Simulation summary

With r²SCAN+rVV10, we obtain for Cs3Rb2TlBr6 (C2/m, no. 12) a first-neighbor distance r(Tl–Br) of 3.37 angstrom, a first-neighbor distance r(Rb–Br) of 3.41 angstrom and a first-neighbor distance r(Cs–Br) of 3.56 angstrom.

Calculations on LiCa4Ag3 (Pmm2, no. 25) with r²SCAN yield a first-neighbor distance r(Li–Ag) of 2.73 angstrom, a shortest Ag–Ag distance of 2.84 angstrom and a first-neighbor distance r(Ca–Ag) of 3.15 angstrom.

Calculations on CaCu(CO3)2 (P-1) with r²SCAN+U yield a first-neighbor distance r(C–O) of 1.26 angstrom, a first-neighbor distance r(Cu–O) of 1.97 angstrom and a first-neighbor distance r(Ca–O) of 2.35 angstrom.

With r²SCAN, we obtain for SrCoAgP (P4/nmm, no. 129) a first-neighbor distance r(Co–P) of 2.21 angstrom, a shortest Ag–Ag distance of 2.70 angstrom and a first-neighbor distance r(Sr–P) of 3.13 angstrom.

With r²SCAN+U, we obtain for La18Ni12O41 (Cm, no. 8) a first-neighbor distance r(Ni–O) of 1.88 angstrom and a first-neighbor distance r(La–O) of 2.33 angstrom.

With r²SCAN, we obtain for Pd4Au2Zn3 (C2/m, no. 12) a first-neighbor distance r(Pd–Zn) of 2.59 angstrom and a first-neighbor distance r(Au–Zn) of 2.62 angstrom.

Calculations on Ni5RhIn3Sn3 (Pmm2, no. 25) with r²SCAN yield a shortest Ni–Ni distance of 2.57 angstrom, a first-neighbor distance r(Ni–Sn) of 2.57 angstrom, a first-neighbor distance r(Rh–Sn) of 2.61 angstrom and a first-neighbor distance r(Ni–In) of 2.65 angstrom.

With r²SCAN, we obtain for BaGa2O4 (Cc) a first-neighbor distance r(Ga–O) of 1.85 angstrom and a first-neighbor distance r(Ba–O) of 2.57 angstrom.

With r²SCAN+rVV10, we obtain for LiLuCl4 (P2/c, no. 13) a first-neighbor distance r(Li–Cl) of 2.49 angstrom and a first-neighbor distance r(Lu–Cl) of 2.51 angstrom.

With r²SCAN, we obtain for Ba3Ag2Zn4 (C2/m, no. 12) a shortest Zn–Zn distance of 2.62 angstrom, a first-neighbor distance r(Ag–Zn) of 2.72 angstrom and a first-neighbor distance r(Ba–Zn) of 3.47 angstrom.

With r²SCAN, we obtain for La2Ag15In2 (R-3m, no. 166) a shortest Ag–Ag distance of 2.78 angstrom, a shortest In–In distance of 2.92 angstrom and a first-neighbor distance r(La–Ag) of 3.37 angstrom.

With r²SCAN, we obtain for Ca4PdPt (P4/mmm, no. 123) a first-neighbor distance r(Ca–Pt) of 3.01 angstrom and a first-neighbor distance r(Ca–Pd) of 3.04 angstrom.

Calculations on Tl2NpS2Cl2 (C2/m, no. 12) with r²SCAN+rVV10 yield a first-neighbor distance r(Np–S) of 2.62 angstrom, a first-neighbor distance r(Np–Cl) of 2.63 angstrom and a first-neighbor distance r(Tl–S) of 3.26 angstrom.

Calculations on C14H10N2O9Re2 (P-1, no. 2) with r²SCAN+rVV10 yield a first-neighbor distance r(N–H) of 1.01 angstrom, a first-neighbor distance r(H–C) of 1.09 angstrom, a first-neighbor distance r(C–O) of 1.14 angstrom, a first-neighbor distance r(N–C) of 1.34 angstrom and a first-neighbor distance r(Re–C) of 1.91 angstrom.

Calculations on SrCaGa2Si2 (P63/mmc, no. 194) with r²SCAN yield a first-neighbor distance r(Ga–Si) of 2.40 angstrom, a first-neighbor distance r(Ca–Si) of 3.17 angstrom and a first-neighbor distance r(Sr–Ga) of 3.29 angstrom.

With r²SCAN, we obtain for Rh2InGa2 (P4/mbm, no. 127) a first-neighbor distance r(Rh–Ga) of 2.58 angstrom and a first-neighbor distance r(Rh–In) of 2.74 angstrom.

With r²SCAN+U, we obtain for CeFe2F8 (Cm, no. 8) a first-neighbor distance r(Fe–F) of 1.90 angstrom and a first-neighbor distance r(Ce–F) of 2.22 angstrom.

With r²SCAN, we obtain for hexagonal RbMgF3 (P63/mmc, no. 194) a first-neighbor distance r(Mg–F) of 1.98 angstrom and a first-neighbor distance r(Rb–F) of 2.87 angstrom.

With r²SCAN, we obtain for Na6ZnSn2 (C2/m, no. 12) a first-neighbor distance r(Zn–Sn) of 2.56 angstrom, a first-neighbor distance r(Na–Zn) of 3.10 angstrom and a first-neighbor distance r(Na–Sn) of 3.16 angstrom.

Calculations on Sr2Ir2Al (Immm, no. 71) with r²SCAN yield a first-neighbor distance r(Ir–Al) of 2.56 angstrom and a first-neighbor distance r(Sr–Ir) of 3.12 angstrom.

With r²SCAN+rVV10, we obtain for La6GaSb2 (P-62m, no. 189) a first-neighbor distance r(La–Ga) of 3.12 angstrom and a first-neighbor distance r(La–Sb) of 3.33 angstrom.

Calculations on La3Rh2PdIn3 (P-62m, no. 189) with r²SCAN yield a first-neighbor distance r(Pd–In) of 2.81 angstrom, a first-neighbor distance r(Rh–In) of 2.95 angstrom and a first-neighbor distance r(La–Rh) of 3.10 angstrom.

Calculations on MgRhGa2 (Cmcm, no. 63) with r²SCAN yield a first-neighbor distance r(Rh–Ga) of 2.56 angstrom and a first-neighbor distance r(Mg–Rh) of 2.69 angstrom.

Calculations on Y6InSe5 (C2/m) with r²SCAN+rVV10 yield a first-neighbor distance r(Y–Se) of 2.89 angstrom and a first-neighbor distance r(Y–In) of 2.93 angstrom.

With r²SCAN, we obtain for Na2MnV2S6 (C2/m, no. 12) a first-neighbor distance r(V–S) of 2.36 angstrom, a first-neighbor distance r(Mn–S) of 2.37 angstrom and a first-neighbor distance r(Na–S) of 2.81 angstrom.

With r²SCAN+rVV10, we obtain for C11H11ClN5O7Re (P-1, no. 2) a first-neighbor distance r(N–H) of 1.02 angstrom, a first-neighbor distance r(C–H) of 1.07 angstrom, a first-neighbor distance r(C–N) of 1.15 angstrom, a first-neighbor distance r(C–O) of 1.15 angstrom, a first-neighbor distance r(O–Cl) of 1.44 angstrom and a first-neighbor distance r(Re–C) of 1.91 angstrom.

With r²SCAN, we obtain for Pt5Zn3 (Cmmm, no. 65) a first-neighbor distance r(Pt–Zn) of 2.60 angstrom and a shortest Pt–Pt distance of 2.71 angstrom.

With r²SCAN+rVV10, we obtain for BaCaIn2I6 (R3, no. 146) a first-neighbor distance r(Ca–I) of 3.11 angstrom, a first-neighbor distance r(Ba–I) of 3.39 angstrom and a first-neighbor distance r(In–I) of 3.43 angstrom.

Calculations on Ba3U2SnS9 (P-3m1, no. 164) with r²SCAN+rVV10 yield a first-neighbor distance r(U–S) of 2.56 angstrom, a first-neighbor distance r(Sn–S) of 2.58 angstrom and a first-neighbor distance r(Ba–S) of 3.59 angstrom.

Calculations on ordered Mg0.875Zn0.125 (I4/mmm, no. 139) with r²SCAN yield a shortest Mg–Mg distance of 3.01 angstrom and a first-neighbor distance r(Mg–Zn) of 3.01 angstrom.

With r²SCAN+rVV10, we obtain for La6As3PS2 (C2/m, no. 12) a first-neighbor distance r(La–P) of 2.99 angstrom, a first-neighbor distance r(La–As) of 3.02 angstrom and a first-neighbor distance r(La–S) of 3.02 angstrom.

Calculations on gamma-Hf(H2PO4)(PO4)·2H2O with r²SCAN+rVV10 yield a first-neighbor distance r(H–O) of 0.97 angstrom, a first-neighbor distance r(P–O) of 1.52 angstrom and a first-neighbor distance r(Hf–O) of 2.02 angstrom.